First-principles data

NaV(SO4)2 (space group C2/m) by r²SCAN+U => average Bader volume per Na atom 9.1 Å^3, average Bader volume per V atom 7.9 Å^3, average Bader volume per S atom 3.5 Å^3, average Bader volume per O atom 15.3 Å^3
NbPOCl₈ (space group Pnma) by r²SCAN+rVV10 => average Bader volume per Nb atom 10.6 Å^3, average Bader volume per P atom 4.9 Å^3, average Bader volume per O atom 16.0 Å^3, average Bader volume per Cl atom 31.1 Å^3
Cs₃AgSn₂Cl₉ (space group P-3m1) by r²SCAN+rVV10 => average Bader volume per Cs atom 38.9 Å^3, average Bader volume per Ag atom 17.9 Å^3, average Bader volume per Sn atom 18.3 Å^3, average Bader volume per Cl atom 31.7 Å^3
SrIrPtGa₂ (space group P4/nmm) by r2SCAN => average Bader volume per Sr atom 17.4 Å^3, average Bader volume per Ir atom 26.8 Å^3, average Bader volume per Pt atom 23.5 Å^3, average Bader volume per Ga atom 14.4 Å^3
La₆Bi₃Te₂Se (space group C2/m) by r²SCAN+rVV10 => average Bader volume per La atom 24.9 Å^3, average Bader volume per Bi atom 45.7 Å^3, average Bader volume per Te atom 43.1 Å^3, average Bader volume per Se atom 36.4 Å^3
Ba₆IrPtAu₂ (space group R3) by r2SCAN => average Bader volume per Ba atom 36.3 Å^3, average Bader volume per Ir atom 45.2 Å^3, average Bader volume per Pt atom 45.5 Å^3, average Bader volume per Au atom 49.1 Å^3
Tl₂AcNpSe₄ (space group P2/m) by r²SCAN+rVV10 => average Bader volume per Tl atom 32.3 Å^3, average Bader volume per Ac atom 25.6 Å^3, average Bader volume per Np atom 22.8 Å^3, average Bader volume per Se atom 35.7 Å^3
TiFe₁₄Al (space group Cmmm) by r2SCAN => average Bader volume per Ti atom 9.4 Å^3, average Bader volume per Fe atom 12.5 Å^3, average Bader volume per Al atom 8.2 Å^3
Tm₂Pd₂In (space group P4/mbm) by r2SCAN => average Bader volume per Tm atom 15.5 Å^3, average Bader volume per Pd atom 23.8 Å^3, average Bader volume per In atom 26.3 Å^3
SrZrPt2Zn2 (space group P-3m1) by r2SCAN => average Bader volume per Sr atom 20.1 Å^3, average Bader volume per Zr atom 13.8 Å^3, average Bader volume per Pt atom 28.5 Å^3, average Bader volume per Zn atom 16.7 Å^3
Sc₅Ru₃ (space group P6₃/mcm) by r2SCAN => average Bader volume per Sc atom 12.0 Å^3, average Bader volume per Ru atom 30.2 Å^3
Ca2CoGa4Ge2 (space group I4/mmm) by r2SCAN => average Bader volume per Ca atom 14.3 Å^3, average Bader volume per Co atom 14.4 Å^3, average Bader volume per Ga atom 16.3 Å^3, average Bader volume per Ge atom 31.2 Å^3